Simulation summary

| Crystal | Space group | System | Theory | Remark | Result |
|---|---|---|---|---|---|
| decomposition of chemisorbed or physisorbed SiClI to surface-bound SiCl and I on Si/Ti-terminated Ti5Si3(0001) | - | - | harmonic transition-state theory on r2SCAN+rVV10//rev-vdW-DF2 | the same calculation in rev-vdW-DF2 missed its lab check on barriers; run without spin, with rev-vdW-DF2's change with spin added; the program warned about an electronic state; further bonds break past the saddle | log10 of the forward rate coefficient in s⁻¹ at 200 °C 0.9; log10 of the forward rate coefficient in s⁻¹ at 300 °C 3.0; log10 of the forward rate coefficient in s⁻¹ at 400 °C 4.5; 300 °C reverse rate constant per site at unit coverages, log10(k/s⁻¹) -5.2 |
| the reaction NiCl2* → NiCl* + Cl* on Ni/Si-terminated NiSi(111) precovered with 7.8 Ni per nm² | - | 1.16 nm² cell | r2SCAN+rVV10//rev-vdW-DF2 | this method puts whole depositions too far uphill; it may split as it lands | reaction energy relative to isolated adsorbed species, without coadsorbate interactions -0.29 eV |
| zinc-blende Si0.5Ge0.5 | F-43m, No. 216 | Ag substituting for Si, an ordered alloy, charge -1, spin 1, about C3v symmetry, nucleus: Ge with 4 Si at 2.39 to 2.40 Å, 6.12 Å from the atom with the most spin, mean of 3 alike | r2SCAN on HSE06 geometries | the ground state is unsure | local spin population from Voronoi analysis 0.021 electrons |
| amorphous form of InGaZnO4 | - | In atom (bonded to 5 O; 3.77 Å from the defect) at interstitial H (charge +1; as a hydroxyl; nearest metals Ga at 2.3 Å, In at 2.5 Å, Zn at 2.5 Å, In at 2.8 Å and In at 3.4 Å) | r2SCAN | such values missed their lab check, which had only other elements; a learned potential made the glass; includes a lasting rearrangement of the glass | ¹¹⁵In NQCC (C_Q) -229 MHz; EFG asymmetry parameter η 0.40 |